Simulation summary

Calculations on the etch step (*O)SiF3 + H(g) → *OH + SiF3(g) (H• breaking the last Si-O back bond, from the O side; once the site has reacted with 1 HF) on amorphous SiO2 with 4.1 F per nm² (at a site with one Si that starts bonded to F at 1.56, F at 1.57, F at 1.57 and O at 1.61 Å, whose 1.61 Å bond breaks, 1.45 nm² cell) with rev-vdW-DF2//r2SCAN+rVV10 (remark: not checked against measurements; one patch of a glass that a learned potential made; one site of one small amorphous model; the surface is metastable, as it has a lower form) yield a ΔE_ads prior to reaction (< 0 when bound) of -0.04 eV and a ΣE(isolated products) − ΣE(isolated reactants) of 0.42 eV.